Computed values

RPBE-D3//r2SCAN+rVV10 run on AlMe2Cl adsorbed on α-cristobalite SiO2(101) with 4.9 OCH3 per nm², coverage 0.61 × 10¹⁴ cm⁻², molecular state (remark: not checked against measurements; distant slab atoms move, so it may depend on the cell's size; counts from the monomer, though the vapour can be largely dimers; at best metastable, as a reacted form is lower in r2SCAN+rVV10) finished: adsorption energy (negative if bound) = -0.94 eV